Simulation summary

Task: estimate the one-shot HSE06 on r2SCAN+rVV10 orbitals and geometries result for a free-standing (-111) film of 5 cation layers cut from monoclinic (P21/c) ZrO2 (with 5 H2O taken up on each face per 44 Å² cell) (remark: not checked against measurements; some molecules are loosely bound and turn easily; sensitive to the arrangement of H).
Answer: change in ionisation energy from the bare film (from the bulk band edge, mean of both faces) -1.40 eV

Q: What does one-shot HSE06 on r2SCAN+rVV10 orbitals and geometries give for a free-standing (111) slab of monoclinic (P21/c) HfO2 with 5 cation layers (NH3 adsorbed on both faces, 3 per 49 Å² on each) (remark: not checked against measurements; sensitive to the arrangement of H)?
A: The change in ionisation energy from the bare film (from the bulk band edge, mean of both faces) is -2.89 eV.